VNbW₂O₁₀ [P4mm], neutral O-site vacancy (v_O) (next to 1 Nb and 1 W), 28-site supercell by HISS => calculated HOMO-LUMO energy gap ΔEHL 1.165 eV, net μ_spin per cell 2 Bohr magnetons, largest single-site spin moment (m_max) 0.778 Bohr magnetons
wurtzite indium phosphide [P6₃mc], Sb-on-In substitution (SbIn), 1 in every 24 substituted by evGW0@r²SCAN => calculated HOMO-LUMO energy gap ΔEHL 0.612 eV
gallium antimonide-I, As-on-Ga substitution (AsGa), 1 in every 16 substituted by DFT (PBEsol) => calculated HOMO-LUMO energy gap ΔEHL 0.000 eV
NaTl₂MnCl₆ [I4/m], neutral Cl-site vacancy (VCl) (next to 1 Mn), 30-site supercell by r²SCAN50 => calculated HOMO-LUMO energy gap ΔEHL 3.815 eV, net μ_spin per cell 13 Bohr magnetons, largest single-site spin moment (m_max) 4.591 Bohr magnetons
Mg3Cd3Hg9P2Te13 [P1], far pair by DFT (PBEsol) => calculated HOMO-LUMO energy gap ΔEHL 0.000 eV
BeB₂C₂ [Pmmn] by DFT-LDA => calculated HOMO-LUMO energy gap ΔEHL 0.141 eV
PbSn₃Te₄ [Cmmm] by LDA (VWN) => calculated HOMO-LUMO energy gap ΔEHL 0.022 eV
silver gallium selenide (AgGaSe₂) [P-4m2], neutral Ag-on-Se antisite defect (AgSe), 32-site supercell by DFT (r2SCAN) (remark: doubtful: the moment doesn't fit the electron count, so bands are partly filled on this k-mesh) => calculated HOMO-LUMO energy gap ΔEHL 0.000 eV
CaSn₂S₃ [I4/mmm], Bi-on-Sn substitution (BiSn), 1 in every 10 substituted by DFT (PBEsol) => calculated HOMO-LUMO energy gap ΔEHL 0.000 eV
Li4SSe [P4/mmm], N substituting for S, 1 in 4 by hybrid DFT (HSE06) => calculated HOMO-LUMO energy gap ΔEHL 1.551 eV, net μ_spin per cell 1 Bohr magnetons, largest single-site spin moment (m_max) 0.555 Bohr magnetons
NbAs [I41md] by hybrid DFT (HSE06) => calculated HOMO-LUMO energy gap ΔEHL 0.000 eV
magnesium orthosilicate (Mg₂SiO₄) [Cmc2₁], Cu-on-Mg substitution (CuMg) (4-fold site), 1 in every 20 substituted by r²SCAN-L => calculated HOMO-LUMO energy gap ΔEHL 1.464 eV
CaMgGe [P4/nmm], As substituting for Ge, 1 in 8 by DFT-LDA => calculated HOMO-LUMO energy gap ΔEHL 0.000 eV
Rb₂IrO₂F₄ [C2/m] by hybrid DFT (HSE06) => calculated HOMO-LUMO energy gap ΔEHL 1.677 eV, largest single-site spin moment (m_max) 0.372 Bohr magnetons
C₂NH₈Br [P2₁/m], Te-on-Br substitution (TeBr), 1 in every 4 substituted by evGW@r²SCAN => calculated HOMO-LUMO energy gap ΔEHL 3.592 eV
WMoSeTe₃ [Pmm2], neutral W-site vacancy (VW) (next to 2 Se and 4 Te), 24-site supercell by revTPSS => calculated HOMO-LUMO energy gap ΔEHL 0.020 eV
Ir₃Si₇ [Im-3m], neutral Si-site vacancy (VSi) (next to 3 Ir and 1 Si), 40-site supercell by DFT (PBEsol) => calculated HOMO-LUMO energy gap ΔEHL 0.000 eV
SrMnF₅ [C2/c] by HISS (remark: not the ground state) => calculated HOMO-LUMO energy gap ΔEHL 4.494 eV, largest single-site spin moment (m_max) 3.459 Bohr magnetons
CaAl2O4 [P21/m], Bi substituting for Ca, 1 in 4 by GW (G0W0@r²SCAN) => calculated HOMO-LUMO energy gap ΔEHL 2.756 eV
AgAlSSe [I2₁2₁2₁], Hg-on-Al substitution (HgAl), 1 in every 8 substituted by DD-RSH-CAM (remark: doubtful: a hybrid seldom loses a moment, so this one has probably kept a false state from its start) => calculated HOMO-LUMO energy gap ΔEHL 0.000 eV, net μ_spin per cell 0.000 Bohr magnetons, largest single-site spin moment (m_max) 0.135 Bohr magnetons
B20 cobalt monosilicide, Be-on-Si substitution (BeSi), with 12.5% beryllium by DFT (r2SCAN) (remark: doubtful) => calculated HOMO-LUMO energy gap ΔEHL 0.000 eV
HfZr4Zn5 [P4/mmm], Ta substituting for Hf, 1 in 4 by r²SCAN+D3(BJ) => calculated HOMO-LUMO energy gap ΔEHL 0.000 eV
In₂NP [P3m1], Zr-on-In substitution (ZrIn) (site 2 of 6), 1 in every 18 substituted by DFT (PBEsol) => calculated HOMO-LUMO energy gap ΔEHL 0.000 eV
MgSn7O8 [I4mm], Bi substituting for Sn (site 4 of 7), 1 in 14 by r²SCAN+D3(BJ)+SOC => calculated HOMO-LUMO energy gap ΔEHL 0.000 eV